DFT results

Compound & Space group & Case & Theory & Remark & Result \\
\hline
gas-phase dissociative electron attachment e⁻ + CoCp2 → CoCp + Cp⁻ & - & - & ωB97M-V//ωB97X-D3(BJ) & not checked against measurements; a ground state's spin is unsure & reaction threshold energy from thermochemistry at 0 K 1.73 eV \\
Al(CH$_2$CHCH$_2$)(N(CH$_3$)$_2$)2(ads) on IrAl(110) with Al/Ir surface termination & - & - & detailed balance with unit sticking on RPBE//rev-vdW-DF2 & the same calculation in rev-vdW-DF2 missed its lab check on binding energies & log10 k$_{des}$(200 °C) in s⁻¹ 7.2; log10 k$_{des}$(300 °C) in s⁻¹ 9.8; log10 k$_{des}$(400 °C) in s⁻¹ 11.6 \\
SiO2 on Si(111) & - & Si atom (bonded to 3 O at 1.62 to 1.64 Å and 1 Si at 2.38 Å; 1.4 Å from the defect's centre; 3.7 Å into the amorphous SiO2 from the interface) at an O vacancy (charge 0; 5.1 Å into the amorphous SiO2 from the interface) in a stack & r2SCAN ΔSCF on HSE06 geometries & atoms' shifts narrowly missed their lab check; one small model of the interface; the frozen core made Si's shifts 12% too large in test molecules & Si 2p core-level shift (CLS) referenced to the same atom in the defect-free cell -0.65 eV \\
gaseous SnMe3Br & - & name: bromotrimethyltin & PBE0-D3(BJ)//ωB97X-D3(BJ) & not checked against measurements & IE_v 9.34 eV; first adiabatic ionization energy 8.92 eV; EA_ad 0.33 eV; vertical detachment energy (VDE) of the anion 1.90 eV \\
dissociation of adsorbed MoO$_2$Cl$_2$ into adsorbed MoOCl$_2$ and O on Mo/Si-terminated tetragonal MoSi$_2$(110) & - & - & harmonic transition-state theory on r2SCAN+rVV10//rev-vdW-DF2 & the same calculation in rev-vdW-DF2 missed its lab check on barriers; it probably has a faster way to split & log10(k$_1$/s⁻¹), forward step, T = 200 °C 9.9; log10(k$_1$/s⁻¹), forward step, T = 300 °C 10.5; log10(k$_1$/s⁻¹), forward step, T = 400 °C 10.9; log10 of the backward rate constant in site⁻¹ s⁻¹ at 300 °C and unit coverages 7.0; common logarithm of the reaction probability per molecule striking the surface from the gas at 300 °C 0.0 \\
c-silicon & - & Au$_{Si}$–B$_{Si}$, charge 0, spin 1, about C1 symmetry, nucleus: B with 3 Si at 2.05 to 2.06 Å and 1 Au at 2.27 Å, part of the defect and with the most spin & DFT-HSE06 & the ground state is unsure & e²qQ/h for ¹¹B 1.05 MHz; η$_{EFG}$ 0.24; spin density integrated over the atom's Voronoi cell 0.337 electrons; local s-channel spin population (PAW-sphere projection) 0.012 electrons; p-orbital spin population in the atom's PAW sphere 0.158 electrons \\
clean InN(11-20) surface & - & reaction GaCl(g) → GaCl* (adsorption of a growth species), lateral cell area of 1.40 nm² & HSE06-D3(BJ)//r2SCAN+rVV10 & not checked against measurements & ΔE$_{ads}$ (negative when energetically favorable) -2.47 eV \\
one Rh atom on free-standing monolayer 1H-WS2 with two S vacancies, one in each face and as close as they can be & - & where it lands, in a periodic sheet of 79 atoms & r2SCAN+rVV10 & - & E$_{HOMO}$ vs. vacuum level on the side with the atom -5.47 eV; LUMO energy relative to the vacuum level on the atom's side -4.79 eV \\
gas-phase dissociative electron attachment e⁻ + GeCl2(NHMe2) → GeCl2⁻ + HNMe2 & - & - & r2SCAN-D4//ωB97X-D3(BJ) & not checked against measurements & reaction threshold energy from thermochemistry at 0 K -0.33 eV \\
SiO$_2$ glass of ordinary density modelled by the bond-switching method & - & reaction Si-O + HF → Si-F + H-O of one molecule with one Si-O bond, single 1.64 Å bond picked for low TS energy, attacked Si 4-fold coordinated by O, leaving O 2-fold coordinated by Si, bond angle at that O 129° & rev-vdW-DF2 on r2SCAN+rVV10 geometries & barely checked against measurements; the glass is a bond-switching model; probably about 0.2 eV too low, to judge by coupled cluster on molecules; the highest of 2 saddles & E$_{TS}$ (vs. free gas + empty glass) 0.38 eV; ΔE‡ relative to the molecule's lowest minimum beside the bond 0.89 eV \\
gas-phase reaction CoF2 + SiH4 → CoHF + SiH3F & - & - & ωB97M(2)//PBE0-D3(BJ) & not checked against measurements; oxidative addition wasn't searched & ΔH‡ (298 K), one step, relative to separated reactants 24.9 kJ/mol \\
gaseous SiH2(NiPr2)⁺ & - & cation of: (diisopropylamido)dihydridosilicon & ωB97M-V//ωB97X-D3(BJ) & - & ground-state 2S + 1 value 1 \\
CH$_2$C* ⟶ CHC* + H* at the Si-terminated (011) facet of PtSi (lattice constants b < a < c) & - & - & harmonic transition-state theory on rev-vdW-DF2 & this method missed its lab check on barriers & log10 of the backward rate constant in site⁻¹ s⁻¹ at 300 °C and unit coverages 4.1 \\
F on O's site in amorphous In-Ga-Zn oxide (In:Ga:Zn = 4:1:1) & - & at an O site originally bonded to Zn at 2.02 Å, In at 2.16 Å, In at 2.16 Å, In at 2.39 Å & DFT-r2SCAN & a learned potential made the glass; not checked against measurements; one site in one model & ΔE$_{rxn}$ of O vacancy filling (½F$_2$ reference, charge 0 → +1, E$_F$ = E$_C$, negative when favored) -5.19 eV; ΔE$_{rxn}$ of O vacancy filling (½F$_2$ reference, charge +2 → +1, E$_F$ = E$_C$, negative when favored) -4.50 eV \\
SiC & P63mc & 4H polytype, in shear on (10-11) along [-12-10], other stresses relaxed & DFT-r2SCAN & - & minimum eigenvalue of the acoustic tensor at 28% shear strain 27.1 GPa \\
gas-phase reaction Si(iBu)F3 → SiF3 + iBu & - & - & ωB97M(2)//PBE0-D3(BJ) & - & bond strength as the dissociation enthalpy at T = 298 K 415.5 kJ/mol \\